Calculated properties

Crystal, Case, Functional, Remark, Adsorption energy before reaction (negative if bound) [eV], Reaction energy (from the separated reactants to the product) [eV]
4H-SiC(11-20) that is otherwise covered with H, "reaction H2O(g) → OH* + H* (dissociative adsorption; OH goes to the Si atom and H to the C atom) at two bonded surface atoms (bare Si and bare C), 1.07 nm² slab cell", HSE06-D3(BJ)//r2SCAN+rVV10, not checked against measurements, -1.07, -3.96